amorphous HfO2 surface bearing 6.7 OH groups per nm², reaction C5H7O2* + H2O → Hacac + OH* at a full inhibitor layer of acetylacetone (enol) (bound by Hacac + OH* → C5H7O2* + H2O; 3.3 per nm²), 1.19 nm² surface unit cell by rev-vdW-DF2//r2SCAN+rVV10 (remark: r2SCAN+rVV10 missed its lab check on layers' densities and losses; a lower path may exist; one patch of a glass that a learned potential made; the saddle may be that of another motion) -> activation barrier from the adsorbed state 1.96 eV, ΔE_TS (vs. separated reactants) 1.16 eV